Calculated properties

r2SCAN run on Ni3Sn-type AlLa₃ [P6₃/mmc] finished: crystallographic density Dx = 5.95 g/cm³, ΔE vs. competing phases = -26 meV per atom, cohesive energy of the solid = 4.11 eV/atom, total DOS at the Fermi energy = 1.15 per eV per atom [measured: density = 5.971 g/cm³ (hexagonal, X-ray density)]
r2SCAN run on Bi2FeGaO6 [R3] finished: crystallographic density Dx = 8.59 g/cm³, ΔE vs. competing phases = 41 meV per atom, cohesive energy of the solid = 4.44 eV/atom
LDA run on BaNaGe [Cmcm] finished: crystallographic density Dx = 4.01 g/cm³, ΔE vs. competing phases = 21 meV per atom, total DOS at the Fermi energy = 0.41 per eV per atom
r2SCAN run on WP (tungsten phosphide) [P-6m2] finished: crystallographic density Dx = 12.34 g/cm³, ΔE vs. competing phases = -94 meV per atom, cohesive energy of the solid = 6.10 eV/atom, total DOS at the Fermi energy = 0.36 per eV per atom [measured: WP (MnP type, Pnma): density = 12.06 g/cm³ (direct density measurement)]
r2SCAN run on NbLaNaKO₅ [P4/nmm] finished: crystallographic density Dx = 4.47 g/cm³, ΔE vs. competing phases = -23 meV per atom, cohesive energy of the solid = 5.87 eV/atom
optB86b-vdW run on CdSr₂As₂ [Cmc2₁] finished: crystallographic density Dx = 5.11 g/cm³, ΔE vs. competing phases = -67 meV per atom
r2SCAN+rVV10 run on RbLaS4 [P4/nbm] finished: crystallographic density Dx = 3.75 g/cm³, ΔE vs. competing phases = 23 meV per atom, cohesive energy of the solid = 4.38 eV/atom
r2SCAN+rVV10 run on Cu₂PbSiS₄ [P3₂21] finished: crystallographic density Dx = 5.16 g/cm³, ΔE vs. competing phases = 13 meV per atom, cohesive energy of the solid = 4.13 eV/atom [measured: Cu2PbSiS4 (α, trigonal): density = 5.0664 g/cm³ (calculated from X-ray cell)]
r2SCAN+rVV10 run on Pd2Se [Pnma] finished: crystallographic density Dx = 9.87 g/cm³, ΔE vs. competing phases = 94 meV per atom, cohesive energy of the solid = 4.05 eV/atom, total DOS at the Fermi energy = 0.56 per eV per atom
r2SCAN run on n = 2 Ruddlesden–Popper Ti₂Sr₃O₇ finished: crystallographic density Dx = 5.05 g/cm³, ΔE vs. competing phases = -2 meV per atom, cohesive energy of the solid = 6.28 eV/atom
r2SCAN+rVV10 run on Mg₅O₉H₈ [P-3m1] finished: crystallographic density Dx = 2.58 g/cm³, ΔE vs. competing phases = 10 meV per atom, cohesive energy of the solid = 4.43 eV/atom
r2SCAN+rVV10 run on YNbGe [P4/nmm] finished: crystallographic density Dx = 6.69 g/cm³, ΔE vs. competing phases = -35 meV per atom, cohesive energy of the solid = 5.83 eV/atom, total DOS at the Fermi energy = 0.33 per eV per atom
r2SCAN run on Tm3Pt4 [R-3] finished: crystallographic density Dx = 15.63 g/cm³, ΔE vs. competing phases = -9 meV per atom, total DOS at the Fermi energy = 0.32 per eV per atom
r2SCAN+rVV10 run on BaPd2Bi2 [P21/m] finished: crystallographic density Dx = 9.80 g/cm³, ΔE vs. competing phases = -56 meV per atom, cohesive energy of the solid = 3.95 eV/atom, total DOS at the Fermi energy = 0.48 per eV per atom
r2SCAN+rVV10 run on MgHgS2 [P-4m2] finished: crystallographic density Dx = 5.01 g/cm³, ΔE vs. competing phases = 57 meV per atom, cohesive energy of the solid = 3.09 eV/atom
r2SCAN run on GaPt₇ [Fm-3m] finished: crystallographic density Dx = 19.67 g/cm³, ΔE vs. competing phases = 14 meV per atom, cohesive energy of the solid = 5.55 eV/atom, total DOS at the Fermi energy = 1.25 per eV per atom
r2SCAN run on CuSr₁₅Ge₁₆O₄₈ [I4mm] finished: crystallographic density Dx = 6.23 g/cm³, ΔE vs. competing phases = 107 meV per atom, cohesive energy of the solid = 5.21 eV/atom
r2SCAN run on orthorhombic palladium diselenide [Pbca] finished: crystallographic density Dx = 6.34 g/cm³, ΔE vs. competing phases = -41 meV per atom, cohesive energy of the solid = 3.38 eV/atom [measured: density = 6.77 g/cm³ (distorted pyrite-type orthorhombic)]
r2SCAN+rVV10 run on Ba₃V₂O₈ (barium orthovanadate) [R-3m] finished: crystallographic density Dx = 5.24 g/cm³, ΔE vs. competing phases = -151 meV per atom, cohesive energy of the solid = 6.21 eV/atom [measured: density = 5.14 g/cm³ (hexagonal, 298 K)]
r2SCAN run on HfMg₆O₈ [Fm-3m] finished: crystallographic density Dx = 4.79 g/cm³, ΔE vs. competing phases = 120 meV per atom, cohesive energy of the solid = 5.64 eV/atom
r2SCAN run on Ce2FeIr3 [R-3m] finished: crystallographic density Dx = 14.14 g/cm³, ΔE vs. competing phases = -27 meV per atom, cohesive energy of the solid = 6.39 eV/atom, total DOS at the Fermi energy = 1.09 per eV per atom
r2SCAN run on DyHf4N6 [Cmcm] finished: crystallographic density Dx = 11.71 g/cm³, ΔE vs. competing phases = -56 meV per atom, total DOS at the Fermi energy = 0.09 per eV per atom
r2SCAN run on Nb₁₆S [P4/mmm], without spin polarization finished: crystallographic density Dx = 8.15 g/cm³, cohesive energy of the solid = 6.26 eV/atom, total DOS at the Fermi energy = 1.075 per eV per atom
HSE06 run on WSc₆La₁₇O₃₆ [P1] finished: crystallographic density Dx = 5.83 g/cm³, ΔE vs. competing phases = 93 meV per atom